DFT results

Cu3PS4 in I-42m, holes
functional: HSE06+SOC
Seebeck coefficient α for a doping density of 1e+18/cm³ at 300 K: 593 μV K⁻¹
Seebeck coefficient α for a doping density of 1e+19/cm³ at 300 K: 399 μV K⁻¹
Seebeck coefficient α for a doping density of 1e+20/cm³ at 300 K: 232 μV K⁻¹
Seebeck coefficient α for a doping density of 1e+21/cm³ at 300 K: 117 μV K⁻¹

Ca₃In₂P₄ in Pnnm, orthorhombic
functional: DFT-r2SCAN
optical dielectric constant: 8.88
phonon contribution to the static permittivity: 10.6
refraction index: 2.98
linear birefringence: 0.094
reflectivity below the band gap: 0.247
electronic polarisability: 37.3 Å³ per formula unit

La₂STe₂ in Cmc2₁, orthorhombic
functional: r²SCAN+rVV10
specific heat at constant volume at 298 K: 0.213 J/(g K)

Ba₂Cu₂O₁₃P₂Te₂ in C2/c, monoclinic, for T = 300 K
functional: DFT-r2SCAN
frequency at 50% cumulative lattice thermal conductivity for 100 nm grains: 44 cm^-1
frequency at 90% cumulative lattice thermal conductivity for 100 nm grains: 201 cm^-1

LaGaTe2 in P21/m
functional: r²SCAN+rVV10
shortest Ga–Te distance: 2.70 Å
shortest La–Ga distance: 3.27 Å

OsSi₂ in C2/m, monoclinic
functional: HSE06+SOC
intrinsic conductivity normalised by the scattering time τ along the axis of highest σ at 300 K: 0.081 ×10¹⁸ per Ω m s
intrinsic conductivity normalised by the scattering time τ along the axis of highest σ at 600 K: 2.1 ×10¹⁸ per Ω m s
intrinsic conductivity normalised by the scattering time τ along the axis of highest σ at 900 K: 7.6 ×10¹⁸ per Ω m s
σ2/τ (undoped, 300 K): 0.034 ×10¹⁸ per Ω m s
σ2/τ (undoped, 600 K): 0.91 ×10¹⁸ per Ω m s
σ2/τ (undoped, 900 K): 3.3 ×10¹⁸ per Ω m s

HoN in Fm-3m, at 600 K
functional: DFT-r2SCAN
upper cut-off frequency enclosing 50% of the integrated spectral thermal conductivity κ(ω): 116 cm^-1
upper cut-off frequency enclosing 90% of the integrated spectral thermal conductivity κ(ω): 346 cm^-1

F₇GeSc in P2₁/m, monoclinic, holes
functional: HSE06+SOC
remark: The holes are so heavy that they may hop rather than move in bands, which the calculation assumes
Seebeck coefficient α for a doping density of 1e+18/cm³ at 600 K: 810 μV K⁻¹
Seebeck coefficient α for a doping density of 1e+19/cm³ at 600 K: 611 μV K⁻¹
Seebeck coefficient α for a doping density of 1e+20/cm³ at 600 K: 414 μV K⁻¹
Seebeck coefficient α for a doping density of 1e+21/cm³ at 600 K: 223 μV K⁻¹

GeMn₂O₄ in Pnma, orthorhombic
functional: r²SCAN+U
F_vib including zero-point energy at 50 K: 64 meV atom⁻¹
F_vib including zero-point energy at 100 K: 62 meV atom⁻¹
F_vib including zero-point energy at 200 K: 52 meV atom⁻¹
F_vib including zero-point energy at 298 K: 35 meV atom⁻¹
F_vib including zero-point energy at 600 K: -56 meV atom⁻¹
F_vib including zero-point energy at 1000 K: -231 meV atom⁻¹

NiMnP2O7 in C2, at 300 K
functional: r²SCAN+U
single-grain lattice thermal conductivity κl (a axis, 100 nm grain): 1.5 W/m·K
lattice thermal conductivity κL of an individual 100 nm crystallite along the b axis: 1.5 W/m·K
single-grain lattice thermal conductivity κl (c axis, 100 nm grain): 1.9 W/m·K

AgO₆TlV₂ in C2/c, monoclinic, mobile electrons
functional: HSE06+SOC
remark: The electrons are so heavy that they may hop rather than move in bands, which the calculation assumes
Seebeck coefficient α for a doping density of 1e+18/cm³ at 900 K: -857 μV K⁻¹
Seebeck coefficient α for a doping density of 1e+19/cm³ at 900 K: -659 μV K⁻¹
Seebeck coefficient α for a doping density of 1e+20/cm³ at 900 K: -460 μV K⁻¹
Seebeck coefficient α for a doping density of 1e+21/cm³ at 900 K: -262 μV K⁻¹

Ca₂IrPdZn in Imm2, orthorhombic
functional: PBEsol+SOC
plasma frequency: 4.0 eV
r.m.s. band velocity at the Fermi level: 0.56 ×10⁶ m/s
N(EF) for both spins: 0.39 per eV per atom
λ: 0.22
electron–phonon transport coupling constant λtr: 0.21
energy below which phonons contribute 50% of the transport coupling constant λtr: 12 meV